Simulation summary

transition-state theory on HSE06-D3(BJ)//r²SCAN+rVV10 gives the etch step (*O)3TiF + HF(g) → (*O)2TiF2···*OH (HF adding across the Ti-O back bond; Ti in place of the reacting Si atom) on α-cristobalite SiO2(101) slab terminated by 4.9 single Si–OH groups per nm² of surface (periodic slab with a lateral area of 1.63 nm²) (remark: r2SCAN+rVV10 missed its lab check on barriers) a log base 10 of the number of barrier crossings per second per open site from the gas at 25 °C and 1 Torr of 2.9, a log base 10 of the number of barrier crossings per second per open site from the gas at 250 °C and 1 Torr of 2.7, a log base 10 of the number of barrier crossings per second per open site from the gas at 600 °C and 1 Torr of 2.7, a decadic logarithm of the barrier-crossing rate constant in s⁻¹ from the adsorbed state at 25 °C of 7.9, a decadic logarithm of the barrier-crossing rate constant in s⁻¹ from the adsorbed state at 250 °C of 10.1 and a decadic logarithm of the barrier-crossing rate constant in s⁻¹ from the adsorbed state at 600 °C of 11.2.